[TASK] near-interface V_Si-H defect at SiO2 on the polar faces of 4H-SiC, 0.7 Å into the 4H-SiC from interface 1, the Si face, (0001), of 4H-SiC against SiO2 (remark: one site in one model; the passivant doesn't stay bonded at the defect; the defect moves or rebonds away from this site; includes a wider rearrangement of the stack; its depth differs with its charge; the same calculation in HSE06 missed its lab check): (+3/0) charge transition level above the VBM of 4H-SiC = 0.42 eV